DFT results

At the PBEsol on HSE06 geometries level, the (H_i–Ta_Hf) defect complex in ordered Hf0.5Zr0.5O2 (Pc, No. 7) (polar orthorhombic phase, Hf and Zr in alternate (001) planes, charge -1, spin 1/2, about C1 symmetry, nucleus: H with 1 Ta at 1.82 Å, 1 Zr at 2.02 Å and 1 Hf at 2.44 Å, part of the defect, 1.82 Å from the atom with the most spin) shows an A_iso(¹H) of -17.5 MHz, a T(¹H) (A∥ = A_iso + 2T) of 6.23 MHz and a Voronoi spin population of the atom of 0.049 electrons.

According to DD-PBE0 on HSE06 geometries, the point defect Mn_La in A-type La2O3 (charge -1, spin 5/2, about C3v symmetry, nucleus: La with 7 O at 2.37 to 2.82 Å, 3.91 Å from the atom with the most spin, mean of 6 alike) has a Voronoi spin population of the atom of 0.004 electrons.

At the HSE06 on r2SCAN geometries level, an O atom (bonded to 4 In; 2.78 Å from the defect) at an O vacancy holding two H (charge 0; as two H on metals; the missing O was bonded to 2 In and 1 Zn; nearest metals Zn at 2.0 Å, In at 2.2 Å, In at 2.5 Å, Zn at 2.7 Å and In at 3.5 Å) in amorphous InZnO_x (In/Zn = 5/1) (remark: such values missed their lab check; a learned potential made the glass; includes a lasting rearrangement of the glass) shows a ¹⁷O quadrupole coupling C_Q (eQV_zz/h) of 2.22 MHz.

According to HSE06 ΔSCF on r2SCAN+rVV10 geometries, a C atom (in C8H19HfN2O2; bonded to 3 H and C; C-C 1.53 Å; one of 2 alike) of the adsorbed product of the step O-Hf(NEtMe)3* + AcOH → O-Hf(NEtMe)2(OAc)* + HNEtMe (earlier: Hf(NEtMe)4 binds at O-H and loses NEtMe as HNEtMe) on (101)-oriented α-cristobalite SiO2 with a single-silanol surface concentration of 4.9 × 10¹⁴ cm⁻² (surface coverage 0.61 nm⁻²) (remark: its lab check passed, but had no case like this; the product may have lower forms) has a C 1s BE (vs. E_vac of the adsorbate-free surface, one-point calibration to experiment) of 289.69 eV.

According to PBEsol on HSE06 geometries, Zn on Ga's site next to a vacancy of As in zinc-blende GaAs (F-43m) (charge +1, spin 1/2, about Cs symmetry, nucleus: Ga with 4 As at 2.45 to 2.47 Å, 4.04 Å from the atom with the most spin) (remark: this charge is never the stable one) has a Voronoi spin population of the atom of 0.016 electrons.

At the transition-state theory with Eckart tunneling on ωB97M-V//ωB97X-D3(BJ) level, the gas-phase protolysis Ta(CH3)2(NH2)Cl2 + NH3 → Ta(CH3)(NH2)2Cl2 + CH4 (remark: this method missed its lab check on rates) shows a log₁₀ of the rate coefficient in cm³ molecule⁻¹ s⁻¹ at 100 °C in the high-pressure limit of -21.8, a log₁₀ of the rate coefficient in cm³ molecule⁻¹ s⁻¹ at 200 °C in the high-pressure limit of -20.3, a log₁₀ of the rate coefficient in cm³ molecule⁻¹ s⁻¹ at 300 °C in the high-pressure limit of -19.2 and a log₁₀ of the rate coefficient in cm³ molecule⁻¹ s⁻¹ at 400 °C in the high-pressure limit of -18.3.

At the DD-PBE0 on HSE06 geometries level, F on O's site next to Sc on Hf's site in monoclinic HfO2 (P21/c) (charge -1, spin 1/2, on the O site with 3 Hf at a mean 2.08 Å, about C1 symmetry, nucleus: Hf with 7 O at 2.07 to 2.24 Å, 3.22 Å from the atom with the most spin) (remark: hardly checked against measurements for such a metal; the orbital term is left out, and may be large; the isotropic part lacks core polarization) shows a Hf-177 isotropic HFCC of -17.5 MHz and a ¹⁷⁷Hf anisotropic hyperfine parameter b (A∥ = a + 2b) of 5.80 MHz.

According to r2SCAN on r2SCAN+rVV10 geometries, reacted Si(nPr)(OMe)3 (split into C5H13O2Si (on W) and CH3O (on W)) on bare W(110) slab (surface coverage 0.67 nm⁻²) (remark: other products may be lower) has a post-adsorption work function φ of 3.89 eV.

According to HSE06 ΔSCF on r2SCAN+rVV10 geometries, a C atom (in C6H8N, which has no bond to the surface; bonded to H and 2 C; one of 5 alike) of reacted aniline (turned into C6H8N (with H from the slab, with no bond to the surface)) on α-Al2O3 with a hydroxylated (0001) facet carrying terminal OH at 5.1 nm⁻² and bridged OH at 5.1 nm⁻² (surface coverage 0.73 nm⁻²) (remark: not checked against measurements; other products may be lower) has a core-level C 1s binding-energy shift relative to C bonded to H and 2 C in gaseous aniline, a mean over 5 such atoms of 1.39 eV.

At the rev-vdW-DF2 level, the reaction Rh(acac)3* → Rh(CH3C(O)CHC(CH2)O)(acac)2* + H* on Rh(211) predosed with 5.6 O per nm² (1.78 nm² cell, acac: acetylacetonate) shows a breaking C-H bond distance at the TS of 1.53 angstrom, a magnitude of the imaginary frequency at the transition state in the rigid-slab approximation of 740 cm^-1, a net Bader charge of the adsorbate at the transition state of 0.26 e and a ZPVE correction to the forward barrier height of -0.15 eV.

At the HSE06 on r2SCAN geometries level, 3C-SiC (F-43m) with B on 1.56% of the Si sites (7.6×10²⁰ cm⁻³) (periodic array of neutral dopants, at the undoped r2SCAN lattice, no spin-orbit coupling) (remark: this method missed its lab check) shows a calculated doping-induced change in the separation of the host-like conduction and valence band edges of -0.060 eV.

According to PBEsol ΔSCF on r2SCAN+rVV10 geometries, a C atom (bonded to 3 H and N; one of 4 alike) of intact adsorbed Hf(NEtMe)4 on bare Al(111) (coverage 0.69 per nm²) (remark: not checked against measurements) has a core-level C 1s binding-energy shift (relative to C bonded to 3 H and N in gaseous Hf(NEtMe)4, a mean over 4 such atoms, after adding the adsorbate-free surface's work function) of -0.93 eV.

According to rev-vdW-DF2//r2SCAN+rVV10, the etch step (*Si)(*SiF)2SiF + F2(g) → (*Si)(*SiF)SiF2 + *SiF2 (F2 breaking the Si-Si chain bond) on Si(110), with one F on each top Si atom (1.25 nm² cell) (remark: not checked against measurements; the molecule's second half may instead land elsewhere or escape) has an E(product) − E(separated reactants) of -6.48 eV.

At the RPBE ΔSCF on r2SCAN+rVV10 geometries level, a Cl atom (bonded to Si, and to Ir of the surface) of intact adsorbed SiMe2Cl2 on Ir(111), with a quarter layer of O in fcc hollows (2×2) (coverage 0.98 per nm²) (remark: not checked against measurements; at best metastable, as a reacted form is lower) shows a core-level Cl 2p3/2 binding-energy shift (relative to Cl bonded to Si in gaseous SiMe2Cl2, after adding the adsorbate-free surface's work function) of -0.94 eV.

At the LAK on r2SCAN geometries level, an O atom (bonded to 4 Zn; 3.37 Å from the defect) at an O vacancy (charge 0; the missing O was bonded to 1 In and 3 Zn; nearest metals Zn at 1.7 Å, Zn at 1.7 Å, Zn at 1.7 Å, In at 2.5 Å and In at 3.4 Å) in amorphous InZnO_x (In/Zn = 1/5) (remark: such values missed their lab check; a learned potential made the glass) shows a ¹⁷O quadrupole coupling C_Q (eQV_zz/h) of 1.70 MHz.

According to r2SCAN+rVV10, the band of the rock of NH2 bonded to Si (2 modes per cell) at the reacting site before the step N-H* + SiMe3Cl → N-SiMe3* + HCl on β-Si3N4(0001) with 6.0 NH2/nm² and 6.0 NH/nm² (slab model with a cell area of 1.5 nm²) (remark: not checked against measurements) has an IR intensity per cell with the field normal to the surface of 3.7 km/mol.

According to rev-vdW-DF2//r2SCAN+rVV10, the reaction SiH3(NiPr2) → SiH3* + NiPr2* (dissociative adsorption) on bare m-ZrO2(-111) (computational cell spanning 1.33 nm^2) (remark: r2SCAN+rVV10 missed its lab check on barriers; a barrierless path may exist) has a reaction barrier with respect to the adsorbed initial state of 0.53 eV, an E(TS) − E(separated reactants) of -0.53 eV, a ΔE‡_rev of 0.65 eV and an overall barrier E_b (biggest climb from any state to a downstream state in the energy diagram) of 0.53 eV.

According to HSE06, missing oxygen atom in amorphous In-La oxide with an In-to-La atomic ratio of 5:1 (Fermi level at the conduction band edge, relative to ½O2) (remark: a learned potential made the glass; not checked against measurements; some of its traps are shallow in r2SCAN, and may ionise in a larger cell; at some sites another trap is over 1 eV lower) has a σ of the defect formation energy E^f over all sampled sites for q = 0 of 0.81 eV.

At the r2SCAN+rVV10 level, Ag/1T-SnS2 monolayer (single adatom) (remark: this method missed its lab check on metal adatoms; may depend on the cell and k-mesh) shows an energy of adsorption from the free atom (negative for stable adsorption) of -1.759 eV.

At the HSE06 on r2SCAN geometries level, a Zn atom (bonded to 5 O; 3.80 Å from the defect) at an O vacancy holding one H (charge -1; as H on metal; the missing O was bonded to 2 In and 2 Zn; nearest metals Zn at 1.5 Å, In at 1.7 Å, Zn at 2.1 Å, In at 2.5 Å and In at 3.5 Å) in amorphous In-Ga-Zn oxide (In:Ga:Zn = 2:1:3) (remark: such values missed their lab check; a learned potential made the glass; it may ionize in a larger cell; metals trap two of the electrons, and in HSE06 such forms are almost never as stable as charge +1) shows a C_Q(⁶⁷Zn) of -21.6 MHz.

At the PBEsol level, an isolated Sb adatom on Pt(100) (remark: the same calculation in r2SCAN+rVV10 missed its lab check on barriers) shows a ΔE_hop, easy direction of 1.219 eV.

At the HSE06 level, the (V_Mg–Be_Mg) defect complex in MgO (Fm-3m, No. 225) (at the global minimum of its migration energy profile) (remark: a rival form or path lies close; not checked against measurements) shows a V_rel (q = -2, E_F = VBM) of 2.2 Å^3 and a relaxation volume for q = -2, E_F at the CBM of -18.4 Å^3.

At the r²SCAN level, the Ga PKA in GaN (P63mc, No. 186) (wurtzite phase, primary knock-on atom with 4 N nearest neighbors, 192-atom simulation cell, T = 0 K, initial velocity along [0.91 -0.22 -0.69 -1], 48° from the vector to a nearest neighbor, aimed 0.9 Å wide of the N atom 4.5 Å ahead, one 29.7 eV recoil event) (remark: not checked against measurements) shows a stored energy of the relaxed damage of 11.36 eV.

At the rev-vdW-DF2 level, Ni(NO) adsorbed on Ni/Si-terminated NiSi(010) (axes b < a < c) (remark: this method missed its lab check) shows a formation energy referenced to solid Ni and gas-phase NH3, H2O and H2 of 1.68 eV.

At the TASK on r2SCAN+rVV10 geometries level, a ferroelectric Pca2_1 Hf0.5Zr0.5O2(001) film sandwiched between Ti-terminated TiN(111) electrodes under short-circuit conditions (8 cation planes thick, ordered alloy, rock-salt TiN strained to fit the film, abrupt single-domain model, polarization counted from cubic fluorite, with Sc in place of all the outermost cations and 1/2 O removed for each outermost cation at its top interface, at the bottom electrode) (remark: the same calculation in r2SCAN+rVV10 missed its lab check; electrons in the film probably pin an interface's barrier; includes any change in the interface's bonding) shows a Φ_n(P away from electrode) − Φ_n(P toward electrode) of 0.50 eV.

According to LAK on r2SCAN geometries, an O atom (bonded to 2 Ga and 1 Zn at 1.82 to 2.06 Å) in amorphous GaZnO_x (Ga/Zn = 5/1) (no defects, quench #7) (remark: such values missed their lab check; a learned potential made the glass) has a ¹⁷O quadrupole coupling C_Q (eQV_zz/h) of 4.25 MHz.

At the harmonic transition-state theory on optB88-vdW//rev-vdW-DF2 level, MoF6* → MoF5* + F* on Mo(110) already carrying 10.7 × 10¹⁴ O adatoms/cm² (periodic surface cell of 1.12 square nanometres) (remark: the same calculation in rev-vdW-DF2 missed its lab check on clean surfaces' barriers; the layer has a lower arrangement that the search missed; the layer rearranges into a higher form than its reference, and a lower one may exist; any barrier to entering the layer is left out) shows a log10 of the reactive uptake coefficient at 300 °C, excluding site blocking by the layer of 0.0.

According to optB88-vdW//rev-vdW-DF2, CH3 adsorbed on the Si-terminated C54-TiSi2(111) surface precovered with 8.8 Si atoms/nm² (periodic surface cell of 1.36 square nanometres) (remark: the same calculation in rev-vdW-DF2 missed its lab check on clean surfaces) has a chemisorption or physisorption energy (negative if bound) of -2.50 eV and a coverage-induced change in adsorption energy from the clean surface (positive if weaker) of -0.39 eV.

According to PBEsol, the band of the rock of CH3 bonded to Sn (the lower in wavenumber of 2 such; 2 modes per cell) at the reacting site after the step O-SnMe3* + H2O → O-SnMe2(OH)* + CH4 (earlier: SnMe4 binds at O-H and loses Me as CH4) on amorphous InGaZnO4 surface model (OH coverage = 6.9 nm⁻²) (slab model with a cell area of 1.2 nm²) (remark: not checked against measurements; one small patch, and a learned potential made the glass; another conformer than in r2SCAN+rVV10; the product may have lower forms; rough, from few k-points) has an I_IR per cell (in-plane, x + y) of 67 km/mol.

At the RPBE on rescaled PBEsol geometries level, a freestanding nanowire (growth direction [100], diameter 1 nm) of Ni (Fm-3m, No. 225) (periodic cell containing 26 atoms) (remark: a lower magnetic state may have been missed) shows a density of states at the Fermi level of 1.73 states/(eV atom).

According to B3LYP-D4/C-PCM with no outer waters, the uncharged aqueous species [Pt(NH3)(OH)4(H2O)] (singlet state, octahedral geometry) has a d(Pt–NH3) of 2.071 angstrom, a smallest Pt–O bond length to a hydroxido ligand of 1.966 angstrom, a length of the longest platinum–hydroxide bond of 2.018 angstrom and a distance between platinum and the coordinated water oxygen of 2.111 angstrom.

According to r²SCAN, Ag substituted at the Nb position in non-crystalline NbN (site-averaged) (remark: not checked against measurements; a learned potential made the glass; only 2 sites gave a value; sites were chosen for an easy hop of the host's atom) has a dopant–vacancy pair binding energy, adjacent Nb vacancy, positive if attractive of 0.26 eV.